DFT results

molybdenum disulphide (MoS2), recoil event initiated on the molybdenum sublattice, 2H polytype, 6-fold S-coordinated, 150-atom supercell at 0 K, r2SCAN+rVV10 lattice constants, recoil along [-0.32 1 -0.68 -0.47], 16° from the nearest bond direction, impact parameter 0.7 Å to the S atom 2.3 Å ahead
functional: r²SCAN molecular dynamics
farthest excursion of the struck atom (after a recoil of 24.8 eV): 4.43 Å

silicon carbide (SiC) (space group P63mc, hexagonal), recoil event initiated on the carbon sublattice, 4H phase, 192-atom simulation cell at 0 K, primary knock-on atom at one of the nonequivalent lattice sites with 4 silicon neighbours, launched roughly 3° from [000-1] and 3° from head-on with a bonded atom, its line of flight missing the silicon atom 1.9 Å ahead by 0.1 Å
functional: r²SCAN molecular dynamics
farthest excursion of the struck atom (after a recoil of 35.7 eV): 1.59 Å
farthest excursion of the struck atom (after a recoil of 42.8 eV): 1.66 Å
farthest excursion of the struck atom (after a recoil of 51.4 eV): 1.75 Å
farthest excursion of the struck atom (after a recoil of 61.6 eV): 1.87 Å
farthest excursion of the struck atom (after a recoil of 74 eV): 3.01 Å
farthest excursion of the struck atom (after a recoil of 88.7 eV): 3.49 Å

AlN (space group P63mc), recoiling Al atom, wurtzite structure, bonded to 4 N, 192-atom cell at 0 K, kicked along [-0.73 1 -0.27 -0.28], 43° from pointing at a bonded neighbour, on a line that passes 1.0 Å from the N atom 3.5 Å ahead
functional: r²SCAN molecular dynamics
farthest excursion of the struck atom (after a recoil of 35.7 eV): 2.61 Å
farthest excursion of the struck atom (after a recoil of 42.8 eV): 2.76 Å
farthest excursion of the struck atom (after a recoil of 51.4 eV): 2.91 Å
farthest excursion of the struck atom (after a recoil of 61.6 eV): 3.11 Å
farthest excursion of the struck atom (after a recoil of 74 eV): 3.87 Å
farthest excursion of the struck atom (after a recoil of 81 eV): 3.96 Å